First-principles data

sidorenkite (Na3MnCPO7) | PBEsol | mean electron mass: 0.53 electron masses
SiSn (C2/c) | PBE | mean distance from the Sn site to its 4 nearest neighbours: 2.736 Å